Computed values

When a surface O atom (bonded to H and 2 Al; donating an H bond to O; 2.5 Å below the adsorbate-free surface's top heavy atom) beside reacted SiCl2 (turned into Cl2HOSi (with OH from the slab, on Al)) on a-Al<sub>2</sub>O<sub>3</sub> with OH coverage of 7.2 nm⁻² (adsorption density 0.90 nm⁻²) is calculated with r²SCAN+rVV10 (remark: one small patch, and a learned potential made the glass; the surface is metastable, as it has a lower form; other products may be lower), the bonded O–H distance is 1.02 Å, the O-Al bond length (min) is 1.79 Å, the maximum O–Al bond length is 1.80 Å and the hydrogen-bond distance from the donated H to the O acceptor is 1.59 Å.
When a surface O atom (bonded to H and Si, and to Hf of the adsorbate; level with the adsorbate-free surface's top heavy atom) beside the adsorbed product of the step O-HfI3* + NH3 → O-HfI2(NH2)* + HI (earlier: HfI4 binds at O-H and loses I as HI) on α-cristobalite SiO<sub>2</sub> (101) with silanol number α<sub>OH</sub> = 4.9 nm⁻² (single silanols) (adsorption density 0.61 nm⁻²) is calculated with r²SCAN+rVV10 (remark: the product may have lower forms), the bonded O–H distance is 0.97 Å, the bonded O–Si distance is 1.67 Å and the substrate–adsorbate bond distance d(O–Hf) is 2.38 Å.